Relaxed structures from a DFT study of the reaction O-H* + O-Ta(NtBu)(NEt2)2* → (O)2Ta(NtBu)(NEt2)* + HNEt2 (later ligand exchange; following O-H* + Ta(NtBu)(NEt2)3 → O-Ta(NtBu)(NEt2)2* + HNEt2; the grafted Ta is bonded to one O and two OH of the surface) on hydroxylated α-Al2O3(0001), with 15.3 bridging OH per nm²

They can include metastable forms, forms that only their symmetry keeps from distorting, and reference structures, such as a clean host or a free molecule. Many lattices were held, and may come from another functional. Learned potentials proposed many of the starting structures, and made any amorphous part.

A free molecule (16 C, 39 H, 4 N and 1 Ta atoms), relaxed in r2SCAN+rVV10:
60
pbc="F F F"
Ta -0.062 -0.15 -0.08
C 1.563 3.505 -0.066
C 0.566 2.851 0.899
C 1.138 2.875 2.323
C -0.756 3.627 0.866
N 0.348 1.49 0.499
H 2.519 2.974 -0.038
H 1.74 4.551 0.205
H 1.177 3.468 -1.088
H 1.334 3.901 2.65
H 2.073 2.311 2.362
H 0.431 2.418 3.02
H -1.47 3.195 1.573
H -1.195 3.585 -0.135
H -0.601 4.676 1.136
C 3.303 -0.489 -2.638
C 2.858 -0.297 -1.192
N 1.574 -0.92 -0.894
C 1.516 -2.368 -1.075
C 2.496 -3.152 -0.21
H 2.531 -0.134 -3.327
H 3.509 -1.538 -2.869
H 4.22 0.074 -2.829
H 2.751 0.768 -0.978
H 3.64 -0.677 -0.517
H 1.66 -2.631 -2.135
H 0.492 -2.7 -0.836
H 3.531 -2.951 -0.497
H 2.326 -4.227 -0.317
H 2.372 -2.881 0.842
C -0.831 -3.679 1.814
C -1.493 -2.375 1.376
N -0.65 -1.192 1.527
C -0.483 -0.756 2.912
C -1.651 0.079 3.425
H -1.518 -4.52 1.68
H -0.544 -3.653 2.868
H 0.07 -3.873 1.228
H -2.433 -2.241 1.936
H -1.792 -2.459 0.323
H -0.34 -1.63 3.563
H 0.437 -0.168 2.981
H -2.599 -0.458 3.34
H -1.509 0.343 4.477
H -1.731 1.002 2.845
C -3.241 0.867 -0.051
C -2.701 0.688 -1.459
N -1.51 -0.154 -1.485
C -1.262 -0.738 -2.801
C -0.844 0.277 -3.861
H -4.12 1.517 -0.052
H -2.49 1.327 0.596
H -3.519 -0.097 0.384
H -2.503 1.678 -1.901
H -3.474 0.219 -2.088
H -0.478 -1.498 -2.713
H -2.171 -1.265 -3.136
H -0.635 -0.219 -4.813
H -1.627 1.019 -4.034
H 0.058 0.805 -3.538

A slab (49 Al, 12 C, 49 H, 3 N, 84 O and 1 Ta atoms), relaxed in r2SCAN+rVV10 with the first 35 atoms held:
198
Lattice="12.5758 0 0 -6.2879 10.891 0 0 0 25" pbc="T T F"
Al 0.001 0 6
Al 8.085 1.556 6
Al 3.594 3.112 6
Al -0.897 4.668 6
Al 7.187 6.224 6
Al 2.696 7.78 6
Al -1.796 9.335 6
O 11.002 0.59 6.137
O 1.299 1.069 6.137
O 3.871 1.453 6.137
O 6.511 2.146 6.137
O 9.383 2.625 6.137
O -0.621 3.009 6.137
O 2.019 3.702 6.137
O 4.892 4.181 6.137
O 7.464 4.565 6.137
O -2.472 5.258 6.137
O 0.401 5.737 6.137
O 2.972 6.121 6.137
O 5.612 6.814 6.137
O -4.091 7.293 6.137
O -1.519 7.677 6.137
O 1.121 8.369 6.137
O 3.994 8.848 6.137
O 6.565 9.233 6.137
O -3.37 9.925 6.137
O -0.498 10.404 6.137
O 2.074 10.789 6.137
Al 5.391 1.038 7.002
Al 0.899 2.594 7.002
Al 8.984 4.149 7.002
Al 4.492 5.705 7.002
Al 0.001 7.261 7.002
Al -4.491 8.817 7.002
Al 3.594 10.373 7.002
Al 2.695 0.517 7.279
Al 10.779 2.073 7.279
Al 6.291 3.63 7.277
Al 1.796 5.191 7.277
Al -2.694 6.743 7.278
Al 5.39 8.298 7.278
Al 0.899 9.854 7.28
O 4.273 0.071 8.283
O 6.785 0.56 8.279
O 9.598 0.931 8.277
O -0.215 1.624 8.281
O 2.295 2.119 8.282
O 5.106 2.488 8.28
O 7.872 3.175 8.28
O 10.386 3.665 8.281
O 0.614 4.042 8.282
O 3.379 4.731 8.273
O 5.891 5.222 8.273
O 8.704 5.595 8.275
O -1.115 6.291 8.278
O 1.396 6.785 8.275
O 4.211 7.155 8.271
O 6.974 7.844 8.274
O -3.094 8.341 8.273
O -0.286 8.715 8.276
O 2.478 9.403 8.278
O 4.99 9.893 8.272
O -4.775 10.269 8.276
Al 3.597 3.117 9.137
Al 7.194 6.219 9.144
Al 6.285 10.887 9.145
Al 8.087 1.551 9.154
Al -0.901 4.671 9.151
Al 2.698 7.783 9.16
Al -1.798 9.335 9.154
Al 5.387 1.037 9.611
Al 0.898 2.593 9.601
Al 8.986 4.144 9.611
Al 4.501 5.713 9.593
Al -0.007 7.274 9.606
Al -4.493 8.81 9.606
Al 3.585 10.364 9.612
O 2.976 6.342 10.421
O 5.81 6.695 10.444
O 8.356 0.123 10.461
O 11.182 0.471 10.46
O 1.103 0.963 10.465
O 3.852 1.687 10.466
O 6.691 2.035 10.469
O 9.202 2.517 10.47
O -0.597 3.224 10.494
O 2.197 3.618 10.476
O 4.702 4.079 10.465
O 7.464 4.781 10.455
O -2.276 5.129 10.465
O 0.21 5.626 10.452
O 8.312 7.177 10.452
O -1.527 7.907 10.452
O 1.303 8.254 10.463
O 3.799 8.736 10.46
O 6.557 9.446 10.45
O -3.191 9.815 10.461
O -0.692 10.302 10.468
Al 1.801 5.263 11.321
Al 2.68 0.512 11.377
Al 10.784 2.061 11.394
Al 6.297 3.626 11.392
Al -2.676 6.735 11.384
Al 5.378 8.272 11.389
Al 0.899 9.85 11.392
Al 8.063 1.572 11.726
Al 3.586 3.137 11.689
Al -0.886 4.675 11.727
Al 7.179 6.238 11.701
Al -1.821 9.367 11.727
Al 6.243 10.852 11.705
Al 2.649 7.776 11.761
O 4.227 7.305 12.502
O -4.773 10.452 12.549
O 4.034 0.014 12.616
O 6.93 0.447 12.601
O 9.607 1.104 12.569
O -0.444 1.467 12.641
O 2.353 2.09 12.571
O 5.093 2.657 12.571
O 7.657 3.097 12.626
O -1.995 3.544 12.62
O 3.221 4.668 12.644
O 6.03 5.117 12.581
H 3.996 5.27 12.603
O 8.712 5.756 12.553
O -1.297 6.203 12.581
O 1.622 6.596 12.632
O 6.784 7.762 12.591
O -2.945 8.224 12.597
H 7.542 8.371 12.615
O -0.279 8.882 12.551
O 2.259 9.319 12.626
O 5.122 9.745 12.591
H 4.789 0.627 12.66
H 0.417 1.904 12.657
H 1.091 3.422 12.684
H 8.397 3.729 12.653
O 0.698 4.314 12.693
H -0.544 6.816 12.664
H 3.027 9.916 12.651
H 7.286 0.154 13.444
H 5.454 9.442 13.44
H 9.766 1.343 13.483
H 2.632 1.933 13.481
H 5.233 2.914 13.484
H -1.639 3.283 13.474
H 6.353 4.879 13.454
H 8.846 5.993 13.473
H 4.25 7.233 13.463
H -2.603 7.98 13.462
H -0.071 9.006 13.478
H -4.593 10.628 13.474
Ta 1.917 5.549 14.365
H 0.393 2.729 14.515
H -2.31 6.38 14.63
H 5.892 7.055 14.558
H 3.949 8.94 14.765
H 2.366 0.987 15.003
N 3.245 6.438 15.201
H 1.1 8.224 15.249
H -0.768 4.547 15.266
N 0.308 6.317 15.313
H -0.663 8.192 15.298
H 0.677 0.555 15.357
C 1.002 2.685 15.419
N 2.03 3.723 15.353
C 1.49 1.243 15.613
C 5.649 6.762 15.582
H 5.771 5.676 15.674
C -2.175 6.094 15.674
C 0.248 7.711 15.709
C -0.78 5.493 15.817
C 4.014 8.665 15.821
H -2.934 5.351 15.941
C 4.219 7.15 15.993
H 0.302 2.883 16.248
H 6.378 7.239 16.246
H 3.801 4.274 16.287
H -2.329 6.969 16.31
H 3.075 8.971 16.291
H 4.83 9.225 16.293
H 3.458 2.557 16.403
C 2.996 3.557 16.445
H 1.779 1.043 16.648
H -0.614 5.223 16.876
C 0.265 7.947 17.217
H 0.306 9.017 17.443
C 4.063 6.817 17.484
H 4.308 5.772 17.683
H -0.625 7.539 17.702
H 1.137 7.466 17.664
C 2.393 3.765 17.832
H 3.04 6.997 17.816
H 1.915 4.747 17.886
H 1.64 3.007 18.069
H 4.736 7.442 18.08
H 3.166 3.712 18.605

A slab (49 Al, 12 C, 49 H, 3 N, 84 O and 1 Ta atoms), relaxed in r2SCAN+rVV10 with the first 35 atoms held:
198
Lattice="12.5758 0 0 -6.2879 10.891 0 0 0 25" pbc="T T F"
Al 0.001 0 6
Al 8.085 1.556 6
Al 3.594 3.112 6
Al -0.897 4.668 6
Al 7.187 6.224 6
Al 2.696 7.78 6
Al -1.796 9.335 6
O 11.002 0.59 6.137
O 1.299 1.069 6.137
O 3.871 1.453 6.137
O 6.511 2.146 6.137
O 9.383 2.625 6.137
O -0.621 3.009 6.137
O 2.019 3.702 6.137
O 4.892 4.181 6.137
O 7.464 4.565 6.137
O -2.472 5.258 6.137
O 0.401 5.737 6.137
O 2.972 6.121 6.137
O 5.612 6.814 6.137
O -4.091 7.293 6.137
O -1.519 7.677 6.137
O 1.121 8.369 6.137
O 3.994 8.848 6.137
O 6.565 9.233 6.137
O -3.37 9.925 6.137
O -0.498 10.404 6.137
O 2.074 10.789 6.137
Al 5.391 1.038 7.002
Al 0.899 2.594 7.002
Al 8.984 4.149 7.002
Al 4.492 5.705 7.002
Al 0.001 7.261 7.002
Al -4.491 8.817 7.002
Al 3.594 10.373 7.002
Al 2.695 0.517 7.278
Al 10.779 2.074 7.28
Al 6.291 3.63 7.277
Al 1.796 5.191 7.277
Al -2.694 6.743 7.278
Al 5.39 8.298 7.278
Al 0.899 9.854 7.28
O 4.273 0.071 8.282
O 6.785 0.56 8.278
O 9.598 0.931 8.277
O -0.215 1.625 8.281
O 2.295 2.119 8.282
O 5.106 2.489 8.28
O 7.872 3.175 8.28
O 10.386 3.666 8.281
O 0.614 4.043 8.283
O 3.379 4.731 8.273
O 5.891 5.222 8.273
O 8.704 5.595 8.275
O -1.115 6.291 8.278
O 1.396 6.784 8.275
O 4.211 7.155 8.271
O 6.974 7.844 8.274
O -3.094 8.341 8.272
O -0.285 8.715 8.275
O 2.478 9.402 8.278
O 4.99 9.893 8.272
O -4.776 10.269 8.276
Al 3.596 3.116 9.137
Al 7.193 6.219 9.144
Al 6.284 10.887 9.144
Al 8.087 1.551 9.154
Al -0.901 4.671 9.152
Al 2.698 7.783 9.16
Al -1.799 9.335 9.152
Al 5.387 1.038 9.61
Al 0.898 2.593 9.602
Al 8.985 4.144 9.612
Al 4.501 5.712 9.594
Al -0.007 7.274 9.606
Al -4.494 8.81 9.605
Al 3.585 10.364 9.612
O 2.975 6.341 10.423
O 5.81 6.694 10.444
O 6.556 9.447 10.449
O 8.356 0.123 10.461
O 11.183 0.471 10.46
O 1.103 0.964 10.464
O 3.851 1.687 10.464
O 6.692 2.036 10.467
O 9.203 2.516 10.471
O -0.597 3.225 10.495
O 2.196 3.618 10.478
O 4.701 4.079 10.466
O 7.464 4.781 10.457
O -2.276 5.13 10.466
O 0.211 5.628 10.454
O 8.312 7.177 10.451
O -1.528 7.907 10.451
O 1.304 8.254 10.463
O 3.799 8.735 10.46
O -3.191 9.815 10.459
O -0.692 10.303 10.465
Al 1.802 5.262 11.325
Al 2.679 0.512 11.373
Al 10.785 2.062 11.396
Al 6.297 3.626 11.393
Al -2.678 6.736 11.384
Al 5.379 8.272 11.389
Al 0.899 9.85 11.39
Al 8.064 1.572 11.727
Al 3.587 3.135 11.689
Al -0.887 4.677 11.728
Al 7.177 6.236 11.701
Al -1.822 9.367 11.724
Al 6.242 10.852 11.705
Al 2.653 7.777 11.76
O 4.229 7.309 12.502
O -0.28 8.883 12.544
O -4.772 10.45 12.545
O 4.034 0.014 12.614
O 6.927 0.448 12.599
O 9.607 1.103 12.568
O -0.443 1.467 12.641
O 2.355 2.088 12.572
O 5.096 2.653 12.563
O 7.657 3.097 12.627
O -1.996 3.546 12.62
O 6.029 5.117 12.584
H 3.998 5.255 12.619
O 8.712 5.758 12.556
O -1.299 6.205 12.582
O 1.627 6.598 12.636
O 6.787 7.765 12.586
O -2.946 8.226 12.596
H 7.546 8.373 12.607
O 2.258 9.319 12.626
O 5.121 9.746 12.591
H 4.791 0.626 12.652
H 0.418 1.903 12.662
H 1.085 3.427 12.693
H 8.398 3.728 12.655
O 0.696 4.32 12.694
O 3.217 4.66 12.654
H -0.548 6.82 12.665
H 3.026 9.917 12.65
H 7.271 0.161 13.449
H 5.447 9.439 13.442
H 9.771 1.327 13.484
H 2.647 1.915 13.474
H 5.241 2.877 13.484
H -1.652 3.293 13.48
H 6.355 4.873 13.455
H 8.842 6.004 13.474
H 4.251 7.211 13.462
H -2.606 7.982 13.462
H -0.075 9.006 13.472
H -4.593 10.614 13.471
Ta 1.916 5.561 14.371
H 0.292 2.781 14.521
H 5.91 7.151 14.542
H -2.286 6.395 14.629
H 3.892 8.935 14.794
H 2.243 1.011 14.938
H 1.139 8.285 15.082
N 3.287 6.405 15.192
H -0.623 8.272 15.204
H 0.565 0.582 15.332
N 0.333 6.394 15.312
C 0.903 2.711 15.423
N 1.914 3.761 15.399
H 4.632 3.875 15.367
H -0.753 4.633 15.429
C 1.388 1.261 15.577
H 4.197 2.164 15.607
H 5.873 5.756 15.641
C 5.688 6.833 15.563
C 0.301 7.813 15.609
C -2.148 6.219 15.697
C 3.974 8.648 15.847
C -0.756 5.624 15.894
H -2.912 5.516 16.046
C 4.242 7.14 15.99
C 4.234 3.149 16.085
H -2.29 7.157 16.241
H 6.393 7.342 16.23
H 0.206 2.881 16.265
H 3.028 8.911 16.327
H 4.771 9.232 16.321
C 2.849 3.615 16.525
H 1.706 1.041 16.598
H 4.927 3.09 16.932
H 2.946 4.567 17.044
H -0.587 5.45 16.972
C 0.376 8.16 17.094
H 0.406 9.245 17.237
H 2.442 2.908 17.261
C 4.124 6.768 17.477
H 1.274 7.728 17.54
H -0.489 7.776 17.642
H 4.503 5.76 17.66
H 3.085 6.813 17.811
H 4.714 7.461 18.085

A slab (49 Al, 12 C, 49 H, 3 N, 84 O and 1 Ta atoms), relaxed in r2SCAN+rVV10 with the first 35 atoms held:
198
Lattice="12.5758 0 0 -6.2879 10.891 0 0 0 25" pbc="T T F"
Al 0.001 0 6
Al 8.085 1.556 6
Al 3.594 3.112 6
Al -0.897 4.668 6
Al 7.187 6.224 6
Al 2.696 7.78 6
Al -1.796 9.335 6
O 11.002 0.59 6.137
O 1.299 1.069 6.137
O 3.871 1.453 6.137
O 6.511 2.146 6.137
O 9.383 2.625 6.137
O -0.621 3.009 6.137
O 2.019 3.702 6.137
O 4.892 4.181 6.137
O 7.464 4.565 6.137
O -2.472 5.258 6.137
O 0.401 5.737 6.137
O 2.972 6.121 6.137
O 5.612 6.814 6.137
O -4.091 7.293 6.137
O -1.519 7.677 6.137
O 1.121 8.369 6.137
O 3.994 8.848 6.137
O 6.565 9.233 6.137
O -3.37 9.925 6.137
O -0.498 10.404 6.137
O 2.074 10.789 6.137
Al 5.391 1.038 7.002
Al 0.899 2.594 7.002
Al 8.984 4.149 7.002
Al 4.492 5.705 7.002
Al 0.001 7.261 7.002
Al -4.491 8.817 7.002
Al 3.594 10.373 7.002
Al 2.695 0.517 7.279
Al 10.779 2.073 7.28
Al 6.291 3.63 7.276
Al 1.797 5.19 7.277
Al -2.694 6.743 7.278
Al 5.39 8.298 7.278
Al 0.899 9.854 7.279
O 4.274 0.071 8.282
O 6.785 0.56 8.278
O 9.599 0.931 8.277
O -0.216 1.624 8.282
O 2.294 2.118 8.283
O 5.107 2.488 8.28
O 7.872 3.175 8.279
O 10.386 3.666 8.281
O 0.615 4.042 8.283
O 3.378 4.73 8.273
O 5.891 5.222 8.273
O 8.704 5.595 8.275
O -1.115 6.291 8.278
O 1.396 6.784 8.274
O 4.211 7.155 8.27
O 6.974 7.844 8.275
O -3.094 8.341 8.272
O -0.285 8.715 8.275
O 2.479 9.403 8.277
O 4.99 9.893 8.274
O -4.776 10.269 8.277
Al 3.597 3.115 9.138
Al 7.194 6.22 9.144
Al 6.285 10.887 9.148
Al 8.087 1.551 9.153
Al -0.9 4.67 9.151
Al 2.699 7.783 9.158
Al -1.798 9.335 9.151
Al 5.388 1.037 9.609
Al 0.897 2.591 9.604
Al 8.985 4.143 9.611
Al 4.501 5.713 9.593
Al -0.006 7.273 9.605
Al -4.495 8.811 9.606
Al 3.586 10.364 9.613
O 2.975 6.341 10.419
O 5.81 6.696 10.445
O 8.356 0.123 10.461
O 11.183 0.473 10.463
O 1.102 0.963 10.467
O 3.853 1.686 10.463
O 6.693 2.035 10.466
O 9.202 2.517 10.471
O -0.598 3.224 10.496
O 2.195 3.614 10.481
O 4.7 4.08 10.464
O 7.464 4.781 10.455
O -2.276 5.129 10.465
O 0.211 5.625 10.45
O 8.311 7.177 10.451
O -1.527 7.907 10.451
O 1.304 8.255 10.461
O 3.8 8.736 10.459
O 6.557 9.448 10.454
O -3.191 9.816 10.459
O -0.691 10.302 10.466
Al 1.802 5.261 11.32
Al 2.681 0.513 11.371
Al 10.783 2.062 11.397
Al 6.297 3.627 11.389
Al -2.678 6.735 11.382
Al 5.378 8.273 11.395
Al 0.9 9.849 11.391
Al 8.062 1.573 11.725
Al 3.585 3.136 11.692
Al -0.888 4.675 11.726
Al 7.177 6.238 11.701
Al -1.82 9.367 11.722
Al 6.243 10.857 11.712
Al 2.654 7.78 11.755
O 4.226 7.309 12.504
O -0.28 8.88 12.549
O 4.037 0.012 12.613
O 6.927 0.446 12.6
O 9.604 1.103 12.568
O 2.365 2.075 12.578
O 5.099 2.655 12.56
O 7.656 3.097 12.625
O -1.998 3.546 12.621
O 3.216 4.667 12.646
O 6.027 5.117 12.579
H 3.993 5.266 12.604
O 8.712 5.757 12.554
O -1.297 6.207 12.576
O 1.622 6.602 12.622
O 6.785 7.762 12.592
O -2.949 8.228 12.591
H 7.545 8.37 12.611
O 2.258 9.318 12.627
O 5.12 9.747 12.593
O -4.771 10.453 12.552
H 4.796 0.621 12.654
O -0.451 1.466 12.653
H 0.404 1.907 12.712
H 1.079 3.432 12.719
H 8.398 3.726 12.653
O 0.688 4.324 12.698
H -0.547 6.824 12.653
H 3.027 9.914 12.654
H 7.284 0.153 13.443
H 5.436 9.446 13.449
H 9.77 1.327 13.484
H 2.68 1.842 13.459
H 5.247 2.888 13.478
H -1.64 3.279 13.472
H 6.348 4.879 13.453
H 8.845 5.995 13.473
H 4.222 7.224 13.467
H -2.618 7.992 13.462
H -0.072 9.006 13.476
H -4.579 10.606 13.478
Ta 1.903 5.585 14.36
H -2.285 6.479 14.573
H 5.927 7.088 14.577
H 0.28 2.927 14.715
H 3.729 2.418 14.991
H 4.036 8.966 14.953
H 1.502 1.728 15.083
N 3.271 6.451 15.153
H 1.181 8.261 15.242
N 2.11 3.744 15.295
H -0.805 4.637 15.337
N 0.32 6.38 15.326
H -0.582 8.287 15.291
C 1.098 2.709 15.411
H 4.145 4.079 15.419
C 3.441 3.273 15.645
H 5.817 5.63 15.589
C -2.179 6.245 15.633
C 5.684 6.718 15.576
C 0.313 7.783 15.708
C -0.805 5.613 15.837
H -2.963 5.539 15.926
C 4.251 7.069 16.009
C 4.065 8.596 15.983
H -2.315 7.154 16.224
H 6.406 7.149 16.279
H 3.115 8.868 16.451
H 4.872 9.102 16.524
H -0.396 1.847 16.716
C 0.475 2.507 16.798
H -0.676 5.402 16.912
C 3.662 2.811 17.087
H 0.148 3.461 17.212
C 0.335 8.038 17.213
H 3.21 1.835 17.279
H 4.735 2.718 17.284
C 4.063 6.561 17.446
H 0.406 9.11 17.421
H 1.168 2.057 17.507
H 4.291 5.495 17.499
H 1.194 7.541 17.669
H -0.567 7.664 17.702
H 3.24 3.53 17.793
H 3.031 6.703 17.77
H 4.727 7.092 18.136

A slab (49 Al, 12 C, 49 H, 3 N, 84 O and 1 Ta atoms), relaxed in r2SCAN+rVV10 with the first 35 atoms held:
198
Lattice="12.5758 0 0 -6.2879 10.891 0 0 0 25" pbc="T T F"
Al 0.001 0 6
Al 8.085 1.556 6
Al 3.594 3.112 6
Al -0.897 4.668 6
Al 7.187 6.224 6
Al 2.696 7.78 6
Al -1.796 9.335 6
O 11.002 0.59 6.137
O 1.299 1.069 6.137
O 3.871 1.453 6.137
O 6.511 2.146 6.137
O 9.383 2.625 6.137
O -0.621 3.009 6.137
O 2.019 3.702 6.137
O 4.892 4.181 6.137
O 7.464 4.565 6.137
O -2.472 5.258 6.137
O 0.401 5.737 6.137
O 2.972 6.121 6.137
O 5.612 6.814 6.137
O -4.091 7.293 6.137
O -1.519 7.677 6.137
O 1.121 8.369 6.137
O 3.994 8.848 6.137
O 6.565 9.233 6.137
O -3.37 9.925 6.137
O -0.498 10.404 6.137
O 2.074 10.789 6.137
Al 5.391 1.038 7.002
Al 0.899 2.594 7.002
Al 8.984 4.149 7.002
Al 4.492 5.705 7.002
Al 0.001 7.261 7.002
Al -4.49 8.817 7.002
Al 3.594 10.373 7.002
Al 2.695 0.519 7.278
Al 10.78 2.076 7.278
Al 6.291 3.632 7.278
Al 1.795 5.189 7.279
Al -2.692 6.741 7.278
Al 5.389 8.298 7.279
Al 0.9 9.854 7.278
O 4.273 0.071 8.286
O 6.785 0.56 8.274
O 9.599 0.931 8.273
O -0.212 1.621 8.275
O 2.298 2.119 8.281
O 5.103 2.488 8.284
O 7.869 3.179 8.274
O 10.382 3.67 8.273
O 0.62 4.043 8.281
O 3.376 4.736 8.28
O 5.888 5.226 8.278
O 8.702 5.6 8.273
O -1.113 6.291 8.277
O 1.4 6.782 8.276
O 4.208 7.154 8.28
O 6.971 7.845 8.28
O -3.093 8.34 8.276
O -0.283 8.714 8.273
O 2.483 9.401 8.276
O 4.992 9.889 8.273
O -4.774 10.268 8.278
Al 8.088 1.555 9.144
Al 3.591 3.121 9.142
Al -1.792 9.33 9.148
Al 6.285 10.89 9.14
Al -0.901 4.667 9.161
Al 7.192 6.219 9.15
Al 2.694 7.779 9.156
Al 5.388 1.04 9.606
Al 0.898 2.604 9.609
Al 8.992 4.153 9.606
Al 4.49 5.716 9.609
Al 0 7.261 9.608
Al -4.494 8.808 9.604
Al 3.589 10.366 9.606
O 11.188 0.471 10.446
O 0.209 5.621 10.448
O 1.308 8.268 10.445
O 8.356 0.122 10.452
O 1.123 0.976 10.463
O 3.849 1.681 10.477
O 6.698 2.036 10.452
O 9.197 2.518 10.453
O -0.618 3.226 10.453
O 2.215 3.594 10.492
O 4.706 4.084 10.466
O 7.469 4.791 10.45
O -2.277 5.135 10.461
O 2.973 6.334 10.47
O 5.803 6.701 10.468
O 8.306 7.183 10.46
O -1.517 7.907 10.457
O 3.81 8.736 10.466
O 6.572 9.459 10.462
O -3.191 9.808 10.462
O -0.692 10.305 10.465
Al 2.687 0.498 11.347
Al 10.773 2.076 11.369
Al 6.312 3.637 11.373
Al 1.76 5.206 11.395
Al -2.674 6.725 11.38
Al 5.393 8.29 11.392
Al 0.9 9.852 11.378
Al 12.549 0.013 11.699
Al 8.063 1.573 11.71
Al 3.609 3.144 11.695
Al 7.181 6.248 11.719
Al 2.668 7.788 11.731
Al -1.823 9.358 11.721
Al -0.86 4.665 11.752
O 9.6 1.09 12.546
O 5.14 2.652 12.515
O 1.52 6.679 12.533
O 4.053 0.027 12.6
O 6.934 0.449 12.602
H 4.833 0.614 12.594
O -0.454 1.527 12.572
O 7.681 3.101 12.608
O -2.014 3.551 12.606
H 8.444 3.706 12.632
O 0.68 4.229 12.633
O 6.063 5.108 12.6
O 8.721 5.764 12.559
O -1.308 6.211 12.599
H -0.545 6.818 12.624
O 4.217 7.31 12.576
O 6.773 7.767 12.623
O -2.945 8.226 12.599
O -0.284 8.902 12.569
O 2.273 9.33 12.606
O 5.15 9.77 12.602
H 3.023 9.951 12.629
O -4.762 10.51 12.573
H 0.254 2.181 12.65
O 3.173 4.641 12.693
H 3.868 5.329 12.747
H 7.537 8.37 12.658
O 2.49 2.129 12.801
H 7.333 0.165 13.43
H 3.062 1.675 13.44
H 5.319 2.82 13.44
H -1.598 3.294 13.437
H 6.488 4.802 13.407
H -2.561 7.945 13.435
H 5.539 9.493 13.437
H 9.773 1.342 13.455
H 8.909 5.992 13.47
H 1.526 6.394 13.488
H 4.352 7.589 13.484
H -0.112 9.145 13.48
H -4.649 10.826 13.472
Ta 1.683 3.783 14.336
H 4.774 4.45 14.467
H 11.892 0.529 14.564
H 2.258 8.329 14.708
H 10.325 2.488 14.908
H 5.828 2.055 15.033
H -0.621 5.518 15.013
N 1.445 5.696 15.075
H 3.468 6.148 15.159
H -0.072 7.158 15.243
N 0.478 2.846 15.289
H 6.814 3.494 15.309
N 3.367 3.26 15.428
C 4.678 3.907 15.409
C 0.124 6.114 15.546
C 12.17 0.592 15.616
C 5.893 2.985 15.611
H 0.606 0.19 15.743
C 2.556 6.409 15.708
C 2.421 7.93 15.714
C 10.7 2.601 15.928
C -0.445 2.059 16.072
H 3.338 8.376 16.112
H -1.91 3.664 16.182
H 4.741 4.681 16.191
H 5.199 10.873 16.217
H 1.598 8.267 16.351
H 2.352 1.782 16.473
H 4.092 1.661 16.614
H 10.012 2.063 16.588
C 3.255 2.375 16.593
H 6.009 2.699 16.659
H 2.72 6.055 16.74
C -0.071 5.976 17.05
H -1.107 6.186 17.333
H 0.17 4.957 17.358
C -0.101 2.099 17.571
H 0.57 6.658 17.614
H 0.877 1.661 17.77
C 3.208 3.124 17.921
H 2.375 3.834 17.921
H -0.102 3.121 17.953
H -0.845 1.527 18.133
H 4.13 3.682 18.108
H 3.069 2.43 18.756
